First-principles data

DFT (r2SCAN) gives Be2VN3 (space group P1) a heat of formation of -1.08 eV/atom.
r2SCAN+rVV10 predicts that Bi2SbAsO8 (space group P21, no. 4) has a heat of formation of -1.47 eV/atom.
DFT (r2SCAN) gives SrIn (space group Fdd2, no. 43) a heat of formation of -0.56 eV/atom.
DFT (r2SCAN) predicts that Pd6Ag2P (space group Fm-3m, no. 225) has a heat of formation of -0.27 eV/atom.
r2SCAN+rVV10 gives Co2Al2Ge (space group P-4c2, no. 116) a heat of formation of -0.17 eV/atom.
r2SCAN+rVV10 gives lead palladium oxide (space group Pccm, no. 49) a heat of formation of -0.94 eV/atom.
DFT (r2SCAN) gives Ag3In2O4 (space group P-3m1, no. 164) a heat of formation of -1.05 eV/atom.
DFT (r2SCAN) gives Ca2Tm6CP6 (space group Fm-3m, no. 225) a heat of formation of -1.35 eV/atom.
DFT (r2SCAN) gives lithium borocarbide (space group R3m, no. 160) a heat of formation of -0.40 eV/atom.
DFT (r2SCAN) gives Ra3Ba4AcCoHf7O24 (space group P3, no. 143) a heat of formation of -3.45 eV/atom.
r2SCAN+rVV10 predicts that In2WN4 (space group P4122) has a heat of formation of -0.15 eV/atom.
DFT (r2SCAN) gives SnWMo2O8 (space group C2/m, no. 12) a heat of formation of -2.04 eV/atom.
PBE0 predicts that ilmenite-type lithium tantalate has a heat of formation of -2.77 eV/atom. When LiTaO3 (hexagonal, R3c) is measured, the formation enthalpy is -1419.2 kJ/mol (298 K).
DFT (r2SCAN) gives La5Rh3 (space group I-4, no. 82) a heat of formation of -0.68 eV/atom.
DFT (PBEsol) gives YNi2CuBe2 (space group Cmmm, no. 65) a heat of formation of -0.38 eV/atom.
r2SCAN+rVV10 predicts that magnesium arsenide (space group P42/nmc, no. 137) has a heat of formation of -0.76 eV/atom. Measurements on Mg3As2 (cubic, Ia-3) find a formation enthalpy of -421 kJ/mol.
DFT (r2SCAN) predicts that PbTa2O6 (space group P4/mmm) has a heat of formation of -2.73 eV/atom.
DFT (r2SCAN) predicts that ZnGa3ON3 (space group P3m1, no. 156) has a heat of formation of -0.88 eV/atom.
DFT (r2SCAN) predicts that Sr3PbHf4Ge4O20 (space group P2, no. 3) has a heat of formation of -2.88 eV/atom.
DFT (r2SCAN) predicts that Rb2W3O9(SeO3) (space group P63, no. 173) has a heat of formation of -2.13 eV/atom.
DFT (r2SCAN) gives yttrium disilicide (space group Cmmm, no. 65) a heat of formation of -0.56 eV/atom.
DFT (r2SCAN) predicts that InNb2O6 (space group P42/mnm, no. 136) has a heat of formation of -2.54 eV/atom.
DFT (r2SCAN) gives Sr2CaNb4O8Te (space group P21/m, no. 11) a heat of formation of -2.77 eV/atom.
DFT (r2SCAN) gives AcCdGa3 (space group I-4m2, no. 119) a heat of formation of -0.51 eV/atom.